RuO$_{2}$ in No. 136, rutile-type, [100] uniaxial tension, all other stress components relaxed by r²SCAN (remark: run without spin, though a magnetic state lies lower at the highest stress; past the first instability in r2SCAN) => Ru-O bond length (most elongated bond of this type) under a tensile strain of 32.5% 2.262 angstrom